DFT (r2SCAN) run on Cd₂AsPSe₆, two-dimensional (2D) nanosheet finished: calculated maximum gap around the Fermi energy = 1.644 eV, calculated E_gap (HOMO-LUMO) = 1.644 eV
PET-MAD-S 1.6 (machine-learned potential) run on Ba₂CaF₆ [No. 164] finished: lowest zone-center optical phonon frequency (negative if imaginary) = 61.43 cm^-1